Calculated properties

Task: estimate the result of a mean-field microkinetic model on rev-vdW-DF2 (worse than guessing on published processes) for a three-step thermal ALD process for MoSi2 with a Mo(C6H6)2 dose, a SiH4 dose and a H2 dose, in that order, on Mo/Si-terminated tetragonal MoSi2(110) (doses: 10 Pa for 2 s then 100 Pa for 10 s then 100 Pa for 10 s, with 5 s purges) (remark: this model missed its lab check; the model has no sink for the precursor's carbon, so any that stays limits growth; the precursor may go on decomposing, so the real window may end far lower; the film may be impure).
Answer: T_low of the atomic layer deposition window, scanned from 50 to 400 °C 275 °C

Task: estimate the result of a mean-field microkinetic model on rev-vdW-DF2 (worse than guessing on published processes) for thermal ALD of Ru on Ru(10-11) from Ru(acac)2(CO)2, then O2, then H2 (doses: 10 Pa for 2 s then 100 Pa for 10 s then 100 Pa for 10 s, with 5 s purges, acac: acetylacetonate) (remark: this model missed its lab check; the precursor already loosens a ligand as it lands; the model has no sink for the precursor's carbon, so any that stays limits growth; saturation is unsure, as dense layers rebuild the surface; the precursor may go on decomposing, so the real window may end far lower; the film may be impure).
Answer: T_low of the atomic layer deposition window, scanned from 50 to 400 °C 50 °C

Q: What does a mean-field microkinetic model on rev-vdW-DF2 (worse than guessing on published processes) give for thermal ALD of Mo on Mo(111) from MoOCl4, then B2H6 (doses: 10 Pa for 2 s then 100 Pa for 10 s, with 5 s purges) (remark: this model missed its lab check; saturation is unsure, as dense layers rebuild the surface; rests on which adsorbates are assumed to crowd each other; the precursor may go on decomposing, so the real window may end far lower; the film may be impure; by-products leave only because the model's crowding weakens their binding)?
A: The T_low of the atomic layer deposition window, scanned from 50 to 400 °C is 300 °C and the highest temperature of the ALD window, scanned from 50 to 400 °C is 375 °C.